Calculated properties

[DFT (PBEsol)] Ni2CdZn2Se5 in I-4m2: ΔHf = -0.40 eV per atom
[BEEF-vdW] EuCuAs (europium copper arsenide) in P-62m (remark: doubtful: it includes the strain energy of another functional's geometry): ΔHf = -0.69 eV per atom
[DFT (r2SCAN)] In₂ZrTiF₁₀ (indium zirconium titanium fluoride) in C2/m (remark: doubtful: it includes the strain energy of another functional's geometry): ΔHf = -3.24 eV per atom
[rSCAN] Li₂CdGeSe₂Te₂ in Ama2 (remark: doubtful: it includes the strain energy of another functional's geometry): ΔHf = -0.62 eV per atom
[hybrid DFT (HSE06)] Be2GeSiAs4 in Ama2: ΔHf = -0.25 eV per atom
[BEEF-vdW] V₃RuNi₃Si₅ (vanadium ruthenium nickel silicide) in R3m (remark: doubtful: it includes the strain energy of another functional's geometry): ΔHf = -0.16 eV per atom
[hybrid DFT (HSE06)] Cu₃SbTe₄ in Pmm2, Aem2 configuration (remark: doubtful: it includes the strain energy of another functional's geometry): ΔHf = -0.07 eV per atom
[hybrid DFT (HSE06)] Y₄CPb₂ in I4/mmm (remark: doubtful: it includes the strain energy of another functional's geometry): ΔHf = -0.77 eV per atom